formula; symmetry; system; method; remark; result
TiNi4Pt5; P4/mmm; -; PBEsol+SOC; doubtful; net moment 0.25 μB/atom
CdYCsCl6; P312, No. 149; -; MACE-MPA-0 (machine-learned potential); without LO-TO splitting; top optical phonon 245 cm-1
CrLaSi; P4/nmm, No. 129; -; DFT-LDA; doubtful: it includes the strain energy of another functional's geometry; energy of formation -0.20 eV/atom
CdIn2SrCl6; R3, No. 146; -; r²SCAN; -; energy of formation -1.60 eV/atom
SnCuAg2S4; I-42m, No. 121; -; MS-PBEl; -; theoretical band gap 0.00 eV
CaBeSe2; I-42d; -; BEEF-vdW; -; energy of formation -1.25 eV/atom
GaPd2Zr; Fm-3m, No. 225; -; r²SCAN; -; energy of formation -0.76 eV/atom
MoCo; Pnma; -; HISS; -; density of states within about 0.2 eV of the Fermi level 0.539 states/eV per atom
Mn3TeO6; R-3, No. 148; -; GW (G0W0@r2SCAN); -; median energy of the optical transitions 10.40 eV
PbCdSe2; P3m1; at 6 GPa; HSE; -; "lattice constant a 4.163 Å; lattice constant c 23.73 Å; density 6.679 g/cm³; mean distance to the nearest neighbour 2.670 Å; shortest distance from Cd to its first shell of neighbours 2.553 Å; longest distance from Cd to its first shell of neighbours 2.611 Å"
Ti2TaNi; Ama2; -; SevenNet-0 (machine-learned potential); -; volume 15.5 Å³/atom
C8H20AsLiO4; C2/c, No. 15; -; r2SCAN+D3(BJ); -; "lattice constant c 11.89 Å; density 1.434 g/cm³; mean distance to the nearest neighbour 1.209 Å; β of the conventional cell 96.19 °; shortest distance from C to its first shell of neighbours 1.087 Å; longest distance from C to its first shell of neighbours 1.100 Å"